With SevenNet-0 (machine-learned potential), we obtain for Pt2SSe3 (#6) (remark: doubtful: it includes the strain energy of another functional's geometry) an enthalpy of formation of -0.36 eV atom⁻¹.